First-principles data

- amorphous multicomponent oxide with In, Ga and Zn cations in a mole ratio of 2:2:1, O atom (bonded to 2 In, 2 Ga and 1 Zn at 1.90 to 2.37 Å), defect-free, melt-quenched sample 3: LAK on r²SCAN geometries (remark: such values missed their lab check; a learned potential made the glass) quadrupole coupling C_Q of ¹⁷O -2.37 MHz
- dissociation of gaseous CHF=CH into C2HF and H, parent molecule: 2-fluorovinyl radical: CCSD(T)//ωB97X-D3(BJ) (remark: not checked against measurements) bond dissociation energy at 0 K 2.03 eV